First-principles data

formula  symmetry  system  theory  remark  surface formation energy [J/m2]
(010)-oriented orthorhombic NiPdFe surface  Imm2, no. 44  8.8 Å thick film  LDA  doubtful: it includes the strain energy of another functional's geometry  2.71
(11-20)-oriented rhombohedral Ga2NP surface  R3m, no. 160  5.3 Å thick film  PBE+D3(BJ)  doubtful: it includes the strain energy of another functional's geometry  0.98